Calculated properties

Calculations on a Ga atom (bonded to 4 O; to 5 O without the defect; 2.18 Å from the defect) at an O vacancy (charge +2; the missing O was bonded to 3 Ga; nearest metals Ga at 2.2 Å, Ga at 2.2 Å, Ga at 2.8 Å, Ga at 2.9 Å and Ga at 3.5 Å) in amorphous In-Ga oxide (In:Ga = 1:1) with HSE06 on r2SCAN geometries (remark: such values missed their lab check; a learned potential made the glass) yield a quadrupole coupling C_Q of ⁷¹Ga of 17.7 MHz.
Calculations on the reaction SiICH3* → CH3* + SiI* on Mo/Si-terminated tetragonal MoSi2(110) with harmonic transition-state theory on RPBE//rev-vdW-DF2 yield a log10 of the forward rate constant in s⁻¹ (200 °C) of -7.1, a log10 of the forward rate constant in s⁻¹ (300 °C) of -3.6, a log10 of the forward rate constant in s⁻¹ (400 °C) of -1.2 and a log10 of the backward rate constant in s⁻¹ (300 °C, per site at unit coverages) of 1.3.
Calculations on gaseous Te(NH2)(NEt2) (name: amido(diethylamido)tellurium) with binary-encounter-Bethe (BEB) theory on G0W0 levels//ωB97X-D3(BJ) (remark: not checked against measurements) yield an electron energy at the peak of the ionization cross section of 68 eV.
With PBEsol on rescaled r2SCAN geometries, we obtain for Cl bound to the Rh vacancy in rhodium monosilicide (RhSi) (space group Pnma, #62) (Cl next to 4 Si and 1 Rh) (remark: not checked against measurements) a binding energy of interstitial Cl to the vacancy (positive if they attract, without zero-point energy) of 3.80 eV and a binding energy of interstitial Cl to the vacancy (positive if they attract, with zero-point energy from r2SCAN) of 3.80 eV.
Calculations on O on Ge's site in zinc-blende GeSi (space group F-43m) (ordered model, charge -1, 1 unpaired electron, O relaxed off the site, like an interstitial beside a vacancy, no free-carrier scattering, 1e20 defects/cm³) with PBEsol (partly with r2SCAN force constants) + T-matrix and Boltzmann transport (remark: the same calculation in r2SCAN missed its lab check on dopants that give free carriers; leaves out scattering by the defect's spin or reorientation; from a small supercell, whose images affect the defect strongly; the real, disordered material conducts heat much less well; rough, as an atom is too loosely held to be harmonic; the force constants are rough) yield a lattice thermal conductivity at 200 K of 36.1 W/(m K), a lattice thermal conductivity at 400 K of 22.2 W/(m K) and a lattice thermal conductivity at 600 K of 17.1 W/(m K).
Calculations on a single interstitial Ga atom in a-ZrO2 (mean over cells' lowest sites) with PBEsol on r2SCAN geometries (remark: not checked against measurements; a learned potential made the glass; a charge between them is left out, as it didn't stay on the guest) yield a transition level above valence band (+3/+1) of 2.62 eV.
With RPBE on r2SCAN geometries, we obtain for the recoil ejection of OH from the surface of amorphous SiO2 carrying 2.1 Me3SiO and 2.1 OH per square nanometre (kick along the outward normal to the group OH as a whole, which has 1 O-Si bond to the surface and whose O lies 4.09 Å below the highest atom, 1.45 nm² cell at 0 K) (remark: not checked against measurements; a learned potential made the glass) a frozen-atom removal energy (to take neutral OH far away with every atom frozen) of 5.63 eV.
Calculations on a Fe_Ta center in Aurivillius-phase SBT (space group Cmc21, #36) (with the pure elements as reservoirs) with HSE06 hybrid DFT (remark: a hybrid suits this metal reservoir poorly; not checked against measurements) yield a formation energy with Fermi level in mid gap of 6.48 eV, a most stable charge with Fermi level in mid gap of -2 e, a formation energy with Fermi level at valence band top (charge +2) of 6.39 eV, a formation energy with Fermi level at valence band top (charge -1) of 9.27 eV, a formation energy with Fermi level at valence band top (charge -2) of 10.23 eV and a formation energy with Fermi level at valence band top (charge -3) of 13.54 eV.
Calculations on a Zn atom (bonded to 3 O; to 4 O without the defect; 3.09 Å from the defect) at interstitial H (charge -1; as H on metal; nearest metals Zn at 1.6 Å, Zn at 1.9 Å, Zn at 2.1 Å, Zn at 3.0 Å and Zn at 3.1 Å) in amorphous In-Zn oxide (In:Zn = 1:5) with r2SCAN meta-GGA (remark: not checked against measurements; a learned potential made the glass; usually not the lowest form at this charge; without the cell's charged background, about 0.2 eV higher per unit of positive charge; with the core hole its sign may differ) yield an initial-state Zn 1s binding-energy shift (relative to its element's mean in the defect-free film) of 0.68 eV and an initial-state Zn 1s binding-energy shift (relative to the same atom without the defect) of 0.64 eV.
Calculations on an ordered monolayer of the thiol C11H24OS (R-SH → RS* + H*, R = 11-hydroxyundecyl, H* on a surface anion) on unpassivated (10-10) face of wurtzite ZnO (4.47 molecules per nm², 3 per cell) with r2SCAN+rVV10 on rev-vdW-DF2 geometries (remark: not checked against measurements) yield a reaction energy per molecule (from the uncoated surface and the gas, negative if favourable) of -2.89 eV.
With r2SCAN-D4/SMD//B3LYP-D4, we obtain for the acidic hydrolysis of Si(OH)3-F with H3O⁺ in aqueous solution (Si–F bond scission) (no further explicit waters, etchant at 1 mol/L, associative path) (remark: this method missed its lab check; the change with temperature is unreliable; with so few waters the barrier may be far off) a log10 of the Eyring rate per bond in s⁻¹ (80 °C, 1 mol/L of etchant) of -8.0 and a log10 of the Eyring rate per bond in s⁻¹ (160 °C, 1 mol/L of etchant) of -5.3.
With r2SCAN+rVV10, we obtain for a V_O–N pair near the amorphous Al2O3/1L MoS2 heterointerface (1.5 Å into the amorphous Al2O3 from interface 1) (remark: one site in one model; includes a wider rearrangement of the stack; its depth differs with its charge; not checked against measurements) a binding energy (positive if bound) relative to a free N atom (charge +1 before and after) of 4.86 eV.
With LAK on r2SCAN geometries, we obtain for an O atom (bonded to 2 In and 2 Zn; 3.49 Å from the defect) at an O vacancy (charge 0; the missing O was bonded to 1 In and 2 Zn; nearest metals Zn at 1.7 Å, In at 1.8 Å, Zn at 2.4 Å, In at 3.5 Å and In at 3.5 Å) in amorphous indium zinc oxide with an atomic In:Zn ratio of 2:1 (remark: such values missed their lab check; a learned potential made the glass; includes a lasting rearrangement of the glass) a quadrupole coupling C_Q of ¹⁷O of -1.62 MHz.
Calculations on the protolysis reaction Al(CH3)2Cl(g) + CH3CH(CH3)OH(g) → Al(CH3CH(CH3)O)(CH3)Cl(g) + CH4(g) with CCSD(T)//ωB97X-D3(BJ) yield a reaction enthalpy at 298 K of -142.6 kJ/mol.
Calculations on the dissociation step *Hf(NH2)I → *HfI + *NH2 on the (100) facet of HfN terminated by both Hf and N with optB88-vdW//rev-vdW-DF2 (remark: the same calculation in rev-vdW-DF2 missed its lab check) yield an activation barrier from the adsorbed reactant of 1.52 eV.
With HSE06 on r2SCAN geometries, we obtain for an O vacancy with one H 2.6 Å away (charge 0; as H on metal; the missing O was bonded to 1 Ga and 3 Zn; the metals nearest to the vacant site are Ga at 2.0 Å, Zn at 2.3 Å, Zn at 2.6 Å, Zn at 2.8 Å and Zn at 3.3 Å) in low-density amorphous InGaZnO4 (5.53 g/cm³) (remark: not checked against measurements; a learned potential made the glass; the structure isn't a minimum in HSE06; it may ionize in a larger cell; this form is never the stable one in HSE06) a standard deviation of the whole ESR pattern from In, Ga and H hyperfine splittings of 68.2 mT, a standard deviation of the whole ESR pattern from In, Ga and H hyperfine splittings (without the nucleus that adds most) of 33.0 mT and a participation ratio of the spin (as a share of a cell of about 170 atoms) of 0.052.